With r2SCAN, we obtain for an O atom (bonded to 1 In and 2 Zn; to 1 In and 3 Zn without the defect; 3.57 Å from the defect) at interstitial H (charge -1; as a hydroxyl; nearest metals Ga at 2.3 Å, Zn at 2.5 Å, Zn at 2.6 Å, In at 3.0 Å and Zn at 3.1 Å) in amorphous InGaZnO4 (cooled at 3 K/ps) (remark: not checked against measurements; a learned potential made the glass; it may ionize in a larger cell; metals trap two of the electrons, and in HSE06 such forms are almost never as stable as charge +1; without the cell's charged background, about 0.2 eV higher per unit of positive charge; with the core hole its sign may differ) an initial-state O 1s core-level shift (CLS) from the mean O binding energy in the defect-free film of -0.35 eV and an O 1s binding energy shift in the initial-state approximation, relative to the same atom without the defect of 0.10 eV.
With B2GP-PLYP-D3(BJ)//ωB97X-D3(BJ), we obtain for dissociative electron attachment to gas-phase SbCl2(SH) forming SH⁻ and SbCl2 (remark: not checked against measurements) a thermochemical threshold at 0 K of 0.38 eV.
Calculations on an interstitial N atom in the subsurface layers of the Ni/Si-terminated NiSi(111) slab (axes b < a < c, 1.3 N atoms/nm², most stable site up to 2.15 Å deep) with RPBE on rescaled rev-vdW-DF2 geometries (remark: the same calculation in rev-vdW-DF2 missed its lab check on pure metals) yield a nitrogen absorption energy (gas reference: NH3 minus 3/2 H2, negative for exothermic uptake) of 2.13 eV and an energy referenced to nitrogen adsorbed on the surface of 1.64 eV.
Calculations on TaNiB [Cmcm] (relaxed using the r2SCAN functional, c the shortest axis and b the longest) with LAK yield an average Fermi velocity of 4.49 ×10⁵ m/s.
With HSE06 on r²SCAN geometries, we obtain for an O atom (bonded to 1 In, 1 Ga and 1 Zn; 3.79 Å from the defect) at interstitial H (charge -1; as a hydroxyl; nearest metals Ga at 2.4 Å, Zn at 2.6 Å, In at 3.0 Å, Ga at 3.1 Å and Zn at 3.3 Å) in a-InGaZnO (In:Ga:Zn = 1:3:2) (remark: such values missed their lab check; a learned potential made the glass; metals trap two of the electrons, and in HSE06 such forms are almost never as stable as charge +1; includes a lasting rearrangement of the glass) a ¹⁷O quadrupolar coupling constant C_Q of 6.08 MHz.
Calculations on ZrO2 (polar orthorhombic Pca2₁) doped with Mg on 3.12% of the cation sublattice and charge-balanced by vacancies on 1.56% of O sites ((111) film, in-plane biaxial strain -1%, a single quasi-random Zr31MgO63 configuration) with PBEsol (remark: not checked against measurements) yield an a-axis lattice parameter of 5.227 Å, a b-axis lattice parameter of 5.038 Å and a c of 5.064 Å.
Calculations on CH2CCHCCH adsorbed on RhAl(110) exposing both Al and Rh atoms with optB88-vdW//rev-vdW-DF2 (remark: the same calculation in rev-vdW-DF2 missed its lab check) yield an adsorption energy (negative values indicate binding) of -3.11 eV and a formation energy ΔEf with respect to gaseous CH4 and H2 of 6.13 eV.
Calculations on the reaction InH* + 2 F* → In vacancy + InHF2(g) at a top In atom (originally bonded to 3 O and 3 F) on fluorinated bixbyite In2O3(111), with 3.4 F per nm² (1.78 nm² cell) with r²SCAN+rVV10 (remark: not checked against measurements; a state may be metastable) yield a desorption energy of the volatile etch product of 5.07 eV.
With HSE06 ΔSCF on r²SCAN geometries, we obtain for the (As_C + N_C) complex in diamond (C) (charge 0, atom: As with 1 N at 1.70 Å and 4 C at 1.79 to 2.26 Å, part of the defect) (remark: such values missed their lab check) an As 3d XPS chemical shift vs. As on the C site (q = +1) of -1.56 eV.
Calculations on the reaction C6H6* → cyclo[CCHCHCHCHCH]* + H* on Si-terminated C49-TiSi2(021) (axes a < c < b) with harmonic transition-state theory on optB88-vdW//rev-vdW-DF2 (remark: the same calculation in rev-vdW-DF2 missed its lab check on barriers) yield a log10 kf(200 °C) in s⁻¹ of 0.4, a log10 kf(300 °C) in s⁻¹ of 2.5, a log10 kf(400 °C) in s⁻¹ of 3.9, a base-10 logarithm of the per-site reverse rate constant in s⁻¹ at 300 °C and unit coverages of -0.2 and a log10 γ at 300 °C, γ = reaction probability per gas-surface collision of -8.0.
With RPBE//rev-vdW-DF2, we obtain for WAl4 [Cm] a formation energy of -0.1 eV/atom.
With LC-ωPBE-D3(BJ)/SMD//B3LYP-D4, we obtain for the Si(NHSiH3)(OSiH3)(OH)-NHSiH3 + F⁻ reaction in water (Si–N cleavage, silicon oxynitride cluster model) (1 M etchant, 3 more waters treated explicitly, associative channel) (remark: this method missed its lab check) a Gibbs free energy of the reactant complex relative to the separated reactants at 25 °C of 28.3 kJ/mol, a Gibbs free energy change at 25 °C from the separated reactants to transition state 1 (Si-F bond-forming step) of 48.1 kJ/mol, a G_rel of the 1st intermediate (adduct, T = 25 °C, referenced to separated reactants) of 29.4 kJ/mol, a ΔG(separated reactants → TS2) at 25 °C (H transfer) of 73.3 kJ/mol, a ΔG of the second intermediate vs. separated reactants (adduct, 25 °C) of 68.9 kJ/mol and a ΔG(TS3, Si–N cleavage + H transfer) vs. separated reactants at 25 °C of 68.8 kJ/mol.